First-principles data

| Compound | Symmetry | Method | Result |
|---|---|---|---|
| Cs2RbIF6 | P-1 | r²SCAN shifted to the HSE06 gap | static refractive index n(0) 1.56; clamped-ion dielectric permittivity ε(∞) 2.43; n(589 nm) 1.58; zero-frequency electronic birefringence Δn(0) 0.134; Δn(589 nm) 0.144; V_d 47 |
| Nb4Al2CN | P-3m1 | DFT-r2SCAN | spectral reflectance R(λ) at 450 nm 46 %; spectral reflectance R(λ) at 550 nm 48 %; spectral reflectance R(λ) at 633 nm 53 %; spectral reflectance R(λ) at 650 nm 54 % |
| Y2AgGa3 | Fmmm | DFT-r2SCAN | n(Y 4d) per atom summed over filled states 2.1; centre of gravity of the occupied Y 4d states with respect to the Fermi energy -2.26 eV; n(Ag 4d) per atom summed over filled states 9.7; centre of gravity of the occupied Ag 4d states with respect to the Fermi energy -5.48 eV; n(Ga 4s) per atom summed over filled states 1.1; centre of gravity of the occupied Ga 4s states with respect to the Fermi energy -6.89 eV |
| RhPd3Pt8 | P1 | DFT-r2SCAN | Pt–Pt nearest-neighbor distance 2.74 Å; closest Rh–Pt contact distance 2.74 Å; closest Pd–Pt contact distance 2.75 Å |
| BaAg2Ga2 | P4/nmm | DFT-r2SCAN | spectral reflectance R(λ) at 450 nm 63 %; spectral reflectance R(λ) at 550 nm 70 %; spectral reflectance R(λ) at 633 nm 68 %; spectral reflectance R(λ) at 650 nm 68 % |
| Fr2KYAt6 | Fm-3m | DFT-HSE06 | calculated E_g^dir 3.55 eV; calculated E_gap with SO coupling 2.81 eV; calculated direct band gap with SOC 2.81 eV |
| ScTi2Pd2In3 | Amm2 | DFT-r2SCAN | elastic stiffness constant C44 46.8 GPa; elastic stiffness constant C55 54.8 GPa; elastic stiffness constant C66 56.2 GPa |
| K5NpS6 | C2/m | r²SCAN+rVV10 | closest Np–S contact distance 2.49 Å; closest K–S contact distance 3.07 Å |
| Rb2PtH6 | Fm-3m | DFT-r2SCAN | avg. Bader vol. (Rb) 29.3 Å3; avg. Bader vol. (Pt) 21.0 Å3; avg. Bader vol. (H) 11.0 Å3 |
| Ag2Au6In | C2/m | DFT-r2SCAN | CIE L* 89; a* (CIELAB colour) 4; CIELAB yellow-blue coordinate b* 19; chroma (C*_ab) 20 |
| Ca2Pd6Ge | P-3m1 | DFT-r2SCAN | CIE L* 78; a* (CIELAB colour) 1; CIELAB yellow-blue coordinate b* 3; chroma (C*_ab) 3 |
| Sr2MnO3Cl | P4/nmm | r²SCAN+U | density of electronic states at ε_F 0.12 per eV per atom |